Calculated properties

Calculations on the thermal ALD process for CoSi<sub>2</sub> with Co<sub>2</sub>(CO)<sub>8</sub> as the first precursor and SiH<sub>3</sub>N(CH<sub>3</sub>)<sub>2</sub> as the second reactant on Co- and Si-co-terminated CoSi<sub>2</sub>(110) (doses: 10 Pa for 2 s then 100 Pa for 10 s, with 5 s purges) with a mean-field microkinetic model on rev-vdW-DF2 (worse than guessing on published processes) (remark: this model missed its lab check; growth from the precursor alone may be false; the model has no sink for the precursor's carbon, so any that stays limits growth; saturation is unsure, as dense layers rebuild the surface; self-limited growth, off the film's composition, with solid C favoured; not yet steady) yield a net Co atom uptake per ALD cycle at 200 °C of 0.77 atoms/nm² and a net Si atom uptake per ALD cycle at 200 °C of 0.78 atoms/nm².